First-principles data

Task: estimate the CCSD(T) with measured sublimation enthalpies and rev-vdW-DF2's formation energy of the solid result for the reaction of gaseous MoCl₅ with 11/3 equivalents of gaseous SiH₃CH₃ to give solid MoSi₂, 5/3 SiCl₃CH₃(g), 9/2 H₂(g) and 2 CH₄(g).
Answer: reaction enthalpy at 298 K -7.75 eV

Q: What does ωB97M-V with measured sublimation enthalpies and rev-vdW-DF2's formation energy of the solid give for the reaction 1/2 [Cu(Me-amd)]2(g) + 7/2 [AlH(CH3)2]2(g) → CuAl2(s) + Al(Me-amd)(CH3)2(g) + 4 Al(CH3)3(g) + 7/2 H2(g) (Me-amd: N,N'-dimethylacetamidinate) (remark: this method missed its lab check)?
A: The reaction enthalpy at 298 K is -0.34 eV.

Task: estimate the CCSD(T) with measured sublimation enthalpies result for the reaction NiCp(NO)(g) + 23/4 O2(g) → Ni(s) + 5 CO2(g) + 1/2 N2(g) + 5/2 H2O(g).
Answer: reaction enthalpy at 298 K -28.03 eV

Task: estimate the ωB97M-V with measured sublimation enthalpies and rev-vdW-DF2's formation energy of the solid result for the reaction Sc(Me-amd)3(g) + 13/2 SiCl4(g) → ScSi(s) + 11/2 SiCl2(g) + 3 C2H2(g) + 6 HCN(g) + 15 HCl(g) (Me-amd: N,N'-dimethylacetamidinate) (remark: this method missed its lab check).
Answer: reaction enthalpy at 298 K 38.10 eV

Task: estimate the CCSD(T) with measured sublimation enthalpies result for the reaction Ir(EtCp)(cod)(g) + 13/12 HCHO(g) → Ir(s) + 13/6 cyclo[C(CHCH3)CHCHCHCH](g) + 11/12 CH4(g) + 13/12 H2O(g) (cod: 1,5-cyclooctadiene).
Answer: reaction enthalpy at 298 K 0.53 eV

Q: What does CCSD(T) with measured sublimation enthalpies and rev-vdW-DF2's formation energy of the solid give for the reaction 2 [AlI3]2(g) + 1/2 [ScI3]2(g) + 6 H2(g) → Al3Sc(s) + AlI3(g) + 12 HI(g)?
A: The reaction enthalpy at 298 K is 13.80 eV.

Q: What does ωB97M-V with measured sublimation enthalpies give for the reaction WOCl4(g) + 3 HCOOH(g) → W(s) + 3 CO2(g) + 4 HCl(g) + H2O(g) (remark: this method missed its lab check)?
A: The reaction enthalpy at 298 K is -0.13 eV.

Task: estimate the ωB97M(2) with measured sublimation enthalpies and rev-vdW-DF2's formation energy of the solid result for the reaction 3 Al(C2H5)3(g) + 2 Ni(CO)4(g) → Ni2Al3(s) + 9 C2H4(g) + 8 CO(g) + 9/2 H2(g) (remark: the same calculation in ωB97M-V missed its lab check).
Answer: reaction enthalpy at 298 K 12.45 eV

Q: What does CCSD(T) with measured sublimation enthalpies give for the reaction MoO2(acac)2(g) + 1/3 H2O(g) → Mo(s) + 19/3 CO(g) + 11/3 CH4(g) (acac: acetylacetonate)?
A: The reaction enthalpy at 298 K is 3.12 eV.

Task: estimate the ωB97M-V with measured sublimation enthalpies and rev-vdW-DF2's formation energy of the solid result for the reaction Ti(CH3CH(CH3)O)4(g) + 2 SiH4(g) → TiSi2(s) + 3 CH3C(CH3)O(g) + C2H2(g) + CO(g) + 8 H2(g) (remark: this method missed its lab check).
Answer: reaction enthalpy at 298 K 7.70 eV

Q: What does ωB97M-V with measured sublimation enthalpies and rev-vdW-DF2's formation energy of the solid give for the reaction RuH2(PF3)4(g) + AlH(CH3)2(g) → RuAl(s) + 4 PF3(g) + 1/2 H2(g) + 2 CH4(g) (remark: this method missed its lab check)?
A: The reaction enthalpy at 298 K is -0.85 eV.

Task: estimate the ωB97M-V with measured sublimation enthalpies and rev-vdW-DF2's formation energy of the solid result for the reaction Co(CH2CHCH2)(CO)3(g) + 4 SiH3Cl(g) → CoSi2(s) + 2 SiCl2(g) + 3/2 C2H2(g) + 3 CO(g) + 7 H2(g) (remark: this method missed its lab check).
Answer: reaction enthalpy at 298 K 4.14 eV

Q: What does ωB97M(2) with measured sublimation enthalpies and rev-vdW-DF2's formation energy of the solid give for the reaction Ni(EtCp)2(g) + 1/2 [Al(N(CH3)2)3]2(g) → NiAl(s) + 2 cyclo[C(CHCH3)CHCHCHCH](g) + 3/2 HN(CH3)2(g) + 3/2 CH3NCH2(g) + H2(g) (remark: the same calculation in ωB97M-V missed its lab check)?
A: The reaction enthalpy at 298 K is 4.80 eV.

Q: What does ωB97M-V with measured sublimation enthalpies give for the reaction Pt(acac)2(g) + 2 Al(CH3)3(g) → Pt(s) + 2 Al(acac)(CH3)2(g) + 1/2 C2H4(g) + CH4(g) (acac: acetylacetonate) (remark: this method missed its lab check)?
A: The reaction enthalpy at 298 K is -6.38 eV.

Q: What does ωB97M(2) with measured sublimation enthalpies give for the reaction Rh(C2H4)2(acac)(g) + 47/6 O3(g) → Rh(s) + 9 CO2(g) + 15/2 H2O(g) (acac: acetylacetonate) (remark: the same calculation in ωB97M-V missed its lab check)?
A: The reaction enthalpy at 298 K is -66.27 eV.

Q: What does ωB97M(2) with measured sublimation enthalpies and rev-vdW-DF2's formation energy of the solid give for the reaction Ru(acac)2(CO)2(g) + 3 [AlH(CH3)2]2(g) → RuAl6(s) + 2 CH3CCC(CH3)O(g) + 2 CO(g) + H2(g) + 10 CH3(g) + 2 CH4(g) + 2 H2O(g) (acac: acetylacetonate) (remark: the same calculation in ωB97M-V missed its lab check)?
A: The reaction enthalpy at 298 K is 21.30 eV.

Q: What does ωB97M-V with measured sublimation enthalpies give for the reaction Ru(acac)3(g) + 69/4 O2(g) → Ru(s) + 15 CO2(g) + 21/2 H2O(g) (acac: acetylacetonate) (remark: this method missed its lab check)?
A: The reaction enthalpy at 298 K is -74.67 eV.

Q: What does ωB97M(2) with measured sublimation enthalpies and rev-vdW-DF2's formation energy of the solid give for the reaction Co(EtCp)2(g) + AlH(CH3)2(g) → CoAl(s) + 2 cyclo[C(CHCH3)CHCHCHCH](g) + 1/2 H2(g) + 2 CH4(g) (remark: the same calculation in ωB97M-V missed its lab check)?
A: The reaction enthalpy at 298 K is 0.58 eV.

Q: What does ωB97M-V with measured sublimation enthalpies and rev-vdW-DF2's formation energy of the solid give for the reaction NbH3Cp2(g) + 13/3 SiH2I2(g) → NbSi2(s) + cyclo[CH(SiH3)CHCHCHCH](g) + 5/3 CH3CCH(g) + 4/3 SiI2(g) + 1/2 H2(g) + 6 HI(g) (remark: this method missed its lab check)?
A: The reaction enthalpy at 298 K is 6.37 eV.

Q: What does ωB97M-V with measured sublimation enthalpies and rev-vdW-DF2's formation energy of the solid give for the reaction TiCl4(g) + 3 SiH3N(CH3)2(g) → TiSi(s) + 3 CH3NCH2(g) + 2 SiCl2(g) + 6 H2(g) (remark: this method missed its lab check)?
A: The reaction enthalpy at 298 K is 5.93 eV.

Task: estimate the ωB97M-V with measured sublimation enthalpies and rev-vdW-DF2's formation energy of the solid result for the reaction Ti(CH3CH(CH3)O)4(g) + 3 [Al(CH3)2Cl]2(g) → Al3Ti(s) + 3 Al(CH3)Cl2(g) + 4 CH3CHCH2(g) + 5/3 CH3CCH(g) + 4 CO(g) + 73/6 H2(g) (remark: this method missed its lab check).
Answer: reaction enthalpy at 298 K 20.22 eV

Q: What does ωB97M-V with measured sublimation enthalpies and rev-vdW-DF2's formation energy of the solid give for the reaction Ni(EtCp)2(g) + 11/2 [AlH(CH3)2]2(g) → NiAl3(s) + 2 Al(EtCp)(CH3)2(g) + 6 Al(CH3)3(g) + 11/2 H2(g) (remark: this method missed its lab check)?
A: The reaction enthalpy at 298 K is 0.34 eV.

Q: What does ωB97M(2) with measured sublimation enthalpies give for the reaction Co(Me-amd)2(g) + 4 Zn(C2H5)2(g) → Co(s) + 4 Zn(g) + 10 C2H4(g) + 4 HCN(g) + 7 H2(g) (Me-amd: N,N'-dimethylacetamidinate) (remark: the same calculation in ωB97M-V missed its lab check)?
A: The reaction enthalpy at 298 K is 13.86 eV.

Q: What does ωB97M(2) with measured sublimation enthalpies and rev-vdW-DF2's formation energy of the solid give for the reaction Ni(EtCp)2(g) + 2 SiH4(g) → NiSi2(s) + 2 cyclo[C(CHCH3)CHCHCHCH](g) + 5 H2(g) (remark: the same calculation in ωB97M-V missed its lab check)?
A: The reaction enthalpy at 298 K is 1.07 eV.